Compound, Space group, Method, Atomic volume [Å3/atom]
P₄SeS, P1̄, r2SCAN+D3(BJ), 20.3